Computed values

hydroxylated monoclinic HfO2(-111) slab carrying 2.3 bridging and 2.3 terminal OH groups per square nanometer, band of the C-F stretch of CF bonded to C and two F (mixed with the skeletal bend at C bonded to C and three F; one mode per cell) at the reacting site after the step OH* + CF3COOH → O2CCF3* + H2O, cell area 1.3 nm² / r2SCAN+rVV10 (remark: not checked against measurements; the product may have lower forms) / out-of-plane IR intensity per cell: 120 km/mol
carborundum (P63mc), γ-line for a rigid shift of 1/3[-1100] on the (0001) plane, 4H stacking, cut between the closely spaced atomic planes (glide set), biaxially compressed by 2% in the plane / r2SCAN (remark: not checked against measurements) / γ_usf with in-plane atomic positions held fixed and relaxation along the plane normal: 3464 mJ/m² / position of the unstable stacking fault as a fraction of the slip vector (normal relaxation only): 0.5 / τ_max (relaxed only along the normal): 63.17 GPa / generalized stacking fault energy (GSFE) at the end of the slip path, relaxed only normal to the fault plane: 17.6 mJ/m²
an isolated pair of neutral He and Se atoms, lowest electronic state found, the interaction energy over the bare nuclei's repulsion / scalar-relativistic r2SCAN (remark: not checked against measurements) / screening function of the repulsive pair potential at 0.7 Å: 0.0400 / screening function of the repulsive pair potential at 0.8 Å: 0.0269 / screening function of the repulsive pair potential at 0.9 Å: 0.0180 / screening function of the repulsive pair potential at 1 Å: 0.0122 / screening function of the repulsive pair potential at 1.1 Å: 0.00842 / screening function of the repulsive pair potential at 1.2 Å: 0.00605
gas-phase reaction SiMe2F2 → SiMeF2 + Me / a collision-limit estimate on ωB97M-V//PBE0-D3(BJ) (remark: not checked against measurements) / log10(k∞,max/s⁻¹) at 200 °C: -27.2 / log10(k∞,max/s⁻¹) at 300 °C: -19.2 / log10(k∞,max/s⁻¹) at 400 °C: -13.6
reaction PhEt* → cyclo[C(CH2CH2)CHCHCHCHCH]* + H* on Ru(10-15), PhEt: ethylbenzene / harmonic transition-state theory on optB88-vdW//rev-vdW-DF2 (remark: the same calculation in rev-vdW-DF2 missed its lab check on barriers) / lg(k_fwd/s⁻¹) at 200 °C: 8.7 / lg(k_fwd/s⁻¹) at 300 °C: 9.4 / lg(k_fwd/s⁻¹) at 400 °C: 9.8 / base-10 logarithm of the per-site reverse rate constant in s⁻¹ at 300 °C and unit coverages: 6.1 / log10 of the reactive sticking probability at 300 °C: 0.0
nickel monoaluminide (Pm-3m), substitutional Si on the Ni sublattice at an anti-phase boundary on (110), fault vector 1/2[1-11], slid laterally off the ideal configuration / r2SCAN (remark: not checked against measurements) / E_seg at the site nearest the fault plane, negative for binding: -0.735 eV
breaking of the germanium-germanium bond in GeH2(GeH3)-GeH3 (a molecular model of germanium) by the HF2⁻ ion in water, 3 additional explicit water molecules, 1 M etchant, direct pathway without adduct formation / B3LYP-D4/C-PCM (remark: this method missed its lab check; a lower path may exist; ωB97M-V's barriers for Ge and SiGe are far above those from measured etch rates) / ΔG at 25 °C from the lower to the upper of the two points defining the ωB97M-V barrier: 166.1 kJ/mol
adsorbed CH3C(CH2)CH3 on the Al-terminated γ-TiAl(110) surface / detailed balance with unit sticking on optB88-vdW//rev-vdW-DF2 (remark: the same calculation in rev-vdW-DF2 missed its lab check on binding energies) / log10 of the desorption rate constant in s⁻¹ at 200 °C: 10.3 / log10 of the desorption rate constant in s⁻¹ at 300 °C: 11.2 / log10 of the desorption rate constant in s⁻¹ at 400 °C: 11.8
beta-trisilicon tetranitride, Fe at an interstitial site (Fe_i), charge +1, spin 3/2, about S6 symmetry, nucleus: Fe with 6 N at 2.44 Å, part of the defect and with the most spin / r2SCAN on HSE06 geometries / atomic spin population (Voronoi partitioning): 2.914 electrons
gas-phase reaction AlCl2(NHiPr) → AlHCl2 + HN=CMe2 / r2SCAN-D4//PBE0-D3(BJ) (remark: not checked against measurements; the saddle lies below the separated products) / single-step enthalpy barrier at 298 K: 110.9 kJ/mol
3L WS2 (AbA-BcB-CaC), stacking written from the bottom layer up, anion sites capitalized, field-effect doping with two symmetric gates, 300 K electronic temperature, no relaxation upon doping / r2SCAN+rVV10 (remark: not checked against measurements; rough if the carriers fill a light pocket) / Fermi level relative to the valence band maximum at a hole density of 3×10¹³ cm⁻²: -94 meV / Fermi level relative to the valence band maximum at a hole density of 1×10¹³ cm⁻²: -21 meV / Fermi level relative to the valence band maximum at a hole density of 0.3×10¹³ cm⁻²: 22 meV / Fermi level relative to the conduction band minimum at an electron density of 0.3×10¹³ cm⁻²: -50 meV / Fermi level relative to the conduction band minimum at an electron density of 1×10¹³ cm⁻²: -20 meV / Fermi level relative to the conduction band minimum at an electron density of 3×10¹³ cm⁻²: 16 meV
short-circuited TiN(001)/wurtzite Al0.67Sc0.33N(0001)/TiN(001) capacitor, single-domain film of 8 cation layers, zigzag-chain ordering of the minority cation, abrupt interfaces, rocksalt TiN coherently strained to the film / TASK on r2SCAN+rVV10 geometries (remark: not checked against measurements; the electrode is strained by up to 5.6%; a band edge is near the Fermi level in r2SCAN+rVV10, so carriers may spill into the film) / electric field in the film perpendicular to the interfaces (positive in the polarisation direction): -7.1 MV/cm